Simulation summary

Q: What does r2SCAN give for a Cd_{In} center in tetragonal Ba2InGa3Ge4 (#115) (on 1 of 4 sublattice sites)?
A: The average DOS within approximately ±0.4 eV of the Fermi level is 0.295 states/eV per atom.

Task: estimate the LDA result for Ca3Mg2Al7 (C2/m).
Answer: average DOS within approximately ±0.4 eV of the Fermi level 0.412 states/eV per atom